DFT results

An O atom (bonded to 2 Ga and 1 Zn; to 2 Ga and 2 Zn without the defect; 2.22 Å from the defect) at an O vacancy (charge +2; the missing O was bonded to 1 In, 1 Ga and 1 Zn; nearest metals Ga at 2.1 Å, Zn at 2.1 Å, In at 2.5 Å, Ga at 3.0 Å and Zn at 3.4 Å) in amorphous InGaZnO4 (a-InGaZnO4) was studied in r2SCAN (remark: not checked against measurements; a learned potential made the glass; without the cell's charged background, about 0.2 eV higher per unit of positive charge; with the core hole its sign may differ), where its initial-state O 1s core-level shift (CLS) from the mean O binding energy in the defect-free film equals 0.39 eV and its ΔE_B(O 1s, initial state) with respect to the same site in the defect-free cell equals 0.67 eV.